First-principles data

formula, space group, case, theory, remark, result
ZrTiIr2Co2Zn2, P-4m2, "Na substituting for Zr, 1 in 4", DFT-r2SCAN, -, lattice parameter a 4.259 Å; lattice parameter c 6.091 Å; mean dopant-site bond length (CN = 8) 2.669 Å; relative change in mean atomic volume -0.703 %
CaMg5Ag2, "Immm, no. 71", "(100) surface, 9.0 Å film", DFT-PBEsol, -, computed E_gap 0.00 eV
W5Mo4, "I4/mmm, no. 139", "(101) surface, 11.9 Å film", DFT-HSE06, -, WF 3.93 eV
TiNb2Ru3, "P4/mmm, no. 123", -, rev-vdW-DF2, -, DOS near E_F (about ±0.2 eV) 0.984 states/eV per atom
BaB6, Pm-3m, "neutral B vacancy, 28-atom cell, B-rich", DFT-HSE06, doubtful: it includes the strain energy of another functional's geometry, E_f 5.16 eV
KRb2Tl3I6, "C2/m, no. 12", -, TPSS, -, atomic volume 48.3 Å3/atom
NaBa2O6At, "Fm-3m, no. 225", -, DFT-HSE06, -, E_f -1.75 eV/atom
CrMo2CN2, P-6m2, "(11-20) surface, 7.0 Å film", DFT-PBEsol, -, specific surface energy 2.90 J m⁻²